Relaxed structures from a DFT study of W at the Σ11 (332)[1-10] symmetric tilt grain boundary in fcc Cu

They can include metastable forms and reference structures, such as a clean host or a free molecule. Learned potentials proposed many of the starting structures, and made any amorphous part.

A bicrystal and its third vector (Cu247W), relaxed in r2SCAN:
248
Lattice="10.1135 0 0 5.0567 11.8591 0.0088 0 0.0179 24.1516" pbc="T T T"
Cu 1.264 0.132 0.598
Cu 3.793 0.139 0.596
Cu 6.321 0.138 0.598
Cu 8.849 0.139 0.596
Cu 2.528 2.306 0.656
Cu 5.057 2.307 0.657
Cu 7.585 2.307 0.657
Cu 10.114 2.306 0.656
Cu 3.792 4.41 1.07
Cu 6.321 4.411 1.067
Cu 8.85 4.41 1.07
Cu 11.377 4.409 1.068
Cu 5.058 6.713 1.408
Cu 7.583 6.713 1.408
Cu 10.113 6.713 1.408
Cu 12.642 6.713 1.408
Cu 6.321 8.958 1.485
Cu 8.849 8.957 1.487
Cu 11.378 8.954 1.492
Cu 13.906 8.957 1.487
Cu 5.056 10.938 2.37
Cu 7.586 10.938 2.37
Cu 10.113 10.938 2.369
Cu 12.642 10.938 2.369
Cu 1.264 1.299 2.702
Cu 3.793 1.297 2.708
Cu 6.321 1.297 2.707
Cu 8.848 1.297 2.708
Cu 2.529 3.443 2.99
Cu 5.058 3.446 2.989
Cu 7.584 3.446 2.989
Cu 10.113 3.443 2.99
Cu 3.793 5.648 3.295
Cu 6.321 5.648 3.295
Cu 8.849 5.649 3.295
Cu 11.377 5.647 3.288
Cu 5.058 7.882 3.574
Cu 7.583 7.882 3.574
Cu 10.112 7.881 3.574
Cu 12.643 7.881 3.574
Cu 6.321 9.933 4.193
Cu 8.85 9.931 4.192
Cu 11.378 9.931 4.19
Cu 13.905 9.931 4.192
Cu 2.527 0.22 4.624
Cu 5.057 0.218 4.629
Cu 7.585 0.218 4.629
Cu 10.114 0.22 4.625
Cu 1.264 2.396 4.926
Cu 3.795 2.4 4.929
Cu 6.321 2.4 4.929
Cu 8.846 2.4 4.929
Cu 2.527 4.585 5.207
Cu 5.056 4.588 5.214
Cu 7.585 4.588 5.214
Cu 10.115 4.585 5.207
Cu 3.791 6.782 5.52
Cu 6.321 6.781 5.521
Cu 8.85 6.782 5.52
Cu 11.378 6.78 5.515
Cu 5.055 8.893 6.027
Cu 7.586 8.893 6.027
Cu 10.116 8.892 6.031
Cu 12.638 8.892 6.031
Cu 6.321 10.995 6.552
Cu 8.849 10.993 6.551
Cu 11.377 10.993 6.553
Cu 13.906 10.993 6.551
Cu 2.53 1.328 6.852
Cu 5.058 1.325 6.859
Cu 7.583 1.325 6.859
Cu 10.112 1.328 6.852
Cu 3.794 3.514 7.138
Cu 6.321 3.517 7.142
Cu 8.848 3.514 7.138
Cu 11.378 3.511 7.135
Cu 2.529 5.684 7.428
Cu 5.056 5.697 7.445
Cu 7.586 5.697 7.445
Cu 10.113 5.684 7.428
Cu 11.378 7.848 7.876
Cu 3.8 7.852 7.855
Cu 6.321 7.858 7.862
Cu 8.841 7.852 7.855
Cu 5.059 9.904 8.504
Cu 7.583 9.904 8.504
Cu 10.115 9.891 8.518
Cu 12.641 9.891 8.518
Cu 1.264 0.281 8.772
Cu 3.79 0.276 8.775
Cu 6.321 0.269 8.785
Cu 8.852 0.276 8.775
Cu 2.528 2.481 9.073
Cu 5.064 2.469 9.077
Cu 7.578 2.469 9.077
Cu 10.113 2.481 9.073
Cu 3.807 4.603 9.365
Cu 6.321 4.625 9.372
Cu 8.834 4.603 9.365
Cu 11.378 4.614 9.367
Cu 5.068 6.849 9.688
Cu 7.574 6.849 9.688
Cu 10.074 6.793 9.654
Cu 12.681 6.793 9.654
Cu 3.819 8.824 10.6
Cu 6.321 8.831 10.601
Cu 8.822 8.824 10.6
W 11.378 8.734 10.652
Cu 5.062 11.089 10.671
Cu 7.58 11.089 10.671
Cu 10.105 11.075 10.677
Cu 12.651 11.075 10.677
Cu 1.264 1.538 10.993
Cu 3.79 1.54 10.993
Cu 6.321 1.539 11.008
Cu 8.852 1.54 10.993
Cu 5.054 3.637 11.426
Cu 7.588 3.637 11.427
Cu 2.52 3.651 11.422
Cu 10.122 3.651 11.422
Cu 3.806 5.806 11.472
Cu 6.321 5.806 11.479
Cu 8.836 5.806 11.472
Cu 11.378 5.873 11.46
Cu 5.063 9.592 12.743
Cu 7.579 9.592 12.743
Cu 6.321 11.767 12.68
Cu 8.841 11.769 12.68
Cu 11.378 11.754 12.684
Cu 13.914 11.769 12.68
Cu 10.096 9.599 12.773
Cu 12.659 9.599 12.773
Cu 3.79 7.479 13.136
Cu 6.321 7.477 13.139
Cu 8.852 7.479 13.136
Cu 11.378 7.505 13.157
Cu 2.52 5.185 13.475
Cu 5.054 5.176 13.487
Cu 7.588 5.176 13.487
Cu 10.122 5.185 13.475
Cu 1.264 2.938 13.561
Cu 3.79 2.939 13.568
Cu 6.321 2.929 13.568
Cu 8.852 2.939 13.568
Cu 2.527 0.962 14.458
Cu 5.056 0.958 14.455
Cu 7.586 0.958 14.455
Cu 10.115 0.962 14.458
Cu 6.321 10.601 14.789
Cu 8.841 10.608 14.8
Cu 11.378 10.606 14.808
Cu 13.914 10.608 14.8
Cu 5.056 8.449 15.064
Cu 7.586 8.449 15.064
Cu 10.109 8.454 15.086
Cu 12.646 8.454 15.086
Cu 3.79 6.248 15.368
Cu 6.321 6.247 15.372
Cu 8.852 6.248 15.368
Cu 11.378 6.248 15.377
Cu 2.528 4.015 15.648
Cu 10.114 4.015 15.648
Cu 5.059 4.011 15.654
Cu 7.583 4.011 15.654
Cu 1.264 1.967 16.28
Cu 3.793 1.967 16.28
Cu 6.321 1.96 16.282
Cu 8.848 1.967 16.28
Cu 5.062 11.68 16.717
Cu 7.58 11.68 16.717
Cu 10.111 11.676 16.717
Cu 12.645 11.676 16.717
Cu 6.321 9.494 17.007
Cu 8.846 9.495 17.013
Cu 11.378 9.494 17.019
Cu 13.909 9.495 17.013
Cu 5.057 7.308 17.29
Cu 7.584 7.308 17.29
Cu 10.114 7.306 17.296
Cu 12.641 7.306 17.296
Cu 3.793 5.115 17.596
Cu 6.321 5.115 17.598
Cu 8.849 5.115 17.596
Cu 11.377 5.112 17.603
Cu 2.528 3.007 18.114
Cu 5.058 3.006 18.116
Cu 7.584 3.006 18.116
Cu 10.113 3.007 18.114
Cu 1.264 0.905 18.641
Cu 3.792 0.901 18.636
Cu 6.321 0.899 18.636
Cu 8.85 0.901 18.636
Cu 5.057 10.565 18.939
Cu 7.584 10.565 18.939
Cu 10.112 10.563 18.941
Cu 12.643 10.563 18.941
Cu 3.792 8.377 19.221
Cu 6.321 8.377 19.22
Cu 8.849 8.377 19.221
Cu 11.378 8.376 19.226
Cu 5.057 6.199 19.521
Cu 7.584 6.199 19.521
Cu 10.114 6.196 19.522
Cu 12.641 6.196 19.522
Cu 3.792 4.049 19.949
Cu 8.85 4.049 19.949
Cu 6.321 4.051 19.949
Cu 11.378 4.047 19.954
Cu 2.529 2.003 20.584
Cu 5.058 2.002 20.581
Cu 7.584 2.002 20.581
Cu 10.113 2.003 20.584
Cu 6.321 11.624 20.855
Cu 8.849 11.624 20.858
Cu 11.378 11.623 20.855
Cu 13.906 11.624 20.858
Cu 5.055 9.418 21.158
Cu 7.586 9.418 21.158
Cu 10.113 9.418 21.161
Cu 12.642 9.418 21.161
Cu 3.792 7.271 21.444
Cu 6.321 7.273 21.445
Cu 8.849 7.271 21.444
Cu 11.378 7.27 21.445
Cu 2.529 5.051 21.776
Cu 5.056 5.051 21.775
Cu 7.586 5.051 21.775
Cu 10.113 5.051 21.776
Cu 2.526 0.826 22.744
Cu 5.058 0.827 22.744
Cu 7.583 0.827 22.744
Cu 10.116 0.826 22.744
Cu 3.793 3.076 22.672
Cu 6.321 3.074 22.669
Cu 8.849 3.076 22.672
Cu 11.378 3.074 22.671
Cu 6.321 10.376 23.076
Cu 8.848 10.378 23.081
Cu 11.378 10.378 23.081
Cu 13.907 10.378 23.081
Cu 6.321 6.103 23.549
Cu 5.056 8.274 23.497
Cu 7.586 8.274 23.497
Cu 10.114 8.274 23.497
Cu 12.641 8.274 23.497
Cu 3.792 6.103 23.553
Cu 8.849 6.103 23.553
Cu 11.378 6.102 23.552
